Simulation summary

Formula & Symmetry & Method & Result \\
\hline
C$_{7}$H$_{4}$FO$_{5}$PZn$_{2}$ & P2$_{1}$/c, monoclinic & r2SCAN+rVV10 & electron density-of-states effective mass 13 mₑ; N$_{C}$ (300 K) 1.1e+21 per cm³; splitting between the lowest and second-lowest conduction bands 0.00 eV; hole effective mass m$_{h}$* 5.3 mₑ; density of states effective mass of holes 6.5 mₑ; valence-band effective DOS at 300 K 4.1e+20 per cm³ \\
Ti$_{5}$CuS$_{10}$ & P$\bar{1}$, triclinic & DFT-r2SCAN & C$_{45}$ -1.3 GPa; C$_{46}$ -3.3 GPa; C$_{56}$ 19.3 GPa \\